Computed values

Within r2SCAN+U, ScSnMoO6 (space group P42nm) is found to have an electron mass m* in the basal (ab) plane of 5.1 m0 and a c-axis electron effective mass of 25 m0.
PbMg$_{2}$Cl$_{6}$ (space group P-31m, no. 162) was studied in r2SCAN+rVV10, where its energy separation between the two highest valence bands equals 0.53 eV.
Within DFT (r2SCAN), Ti2Pd8Zn (space group C2/m) is found to have an absolute value of the nuclear quadrupole coupling constant of zinc of 7.71 MHz and a max. NQR freq. (Zn) of 2.30 MHz.
Within DFT (r2SCAN), Rb$_{3}$LaF$_{7}$ (space group Cm, no. 8) is found to have a F 2p electron count per atom (filled states) of 5.6 and a centre of gravity of the occupied F 2p states with respect to the Fermi energy of -1.25 eV.